monoclinic Ga2O3, Ga-site Ca, 4i lattice site, nearest-neighbour shell of 6 O atoms, mean separation 2.00 Å
functional: DFT (r2SCAN)
distance from the Ca atom to its nearest neighbour, O (charge 0): 2.18 Å
displacement of the Ca atom from the lattice site (charge 0): 0.12 Å
distance from the Ca atom to its nearest neighbour, O (charge -1): 2.17 Å
displacement of the Ca atom from the lattice site (charge -1): 0.10 Å

orthorhombic perovskite ZrPbO3 in Pbam, No. 55, Zr-site Ca
functional: hybrid DFT (HSE06)
distance from the Ca atom to its nearest neighbour, O (charge 0): 2.25 Å
displacement of the Ca atom from the lattice site (charge 0): 0.12 Å
distance from the Ca atom to its nearest neighbour, O (charge -2): 2.23 Å
displacement of the Ca atom from the lattice site (charge -2): 0.07 Å

monoclinic HfO2 in P21/c, Ca on Hf's site
functional: hybrid DFT (HSE06)
distance from the Ca atom to its nearest neighbour, O (charge +2): 2.16 Å
displacement of the Ca atom from the lattice site (charge +2): 0.14 Å
distance from the Ca atom to its nearest neighbour, O (charge +1): 2.16 Å
displacement of the Ca atom from the lattice site (charge +1): 0.23 Å
distance from the Ca atom to its nearest neighbour, O (charge 0): 2.19 Å
displacement of the Ca atom from the lattice site (charge 0): 0.18 Å

ZnInGaO4 in R3m, Ca on Zn's site
functional: DFT (r2SCAN)
remark: this charge state isn't settled
distance from the Ca atom to its nearest neighbour, O (charge 0): 2.16 Å
displacement of the Ca atom from the lattice site (charge 0): 0.01 Å